Simulation summary

Crystal & Symmetry & Functional & Formation energy [eV atom⁻¹] \\
\hline
Al$_3$NiPd$_2$ & P4/mmm & r2SCAN & -0.81 \\
Nb$_3$HfC$_4$ & Pm-3m & LDA & -0.76 \\